Computed values

compound  symmetry  method  remark  directionally averaged hole effective mass (harmonic mean) [m₀]
Si7Ge4Sn3  Cm, No. 8  DFT (PBE)  doubtful: the gap is so narrow that the bands may be inverted  0.090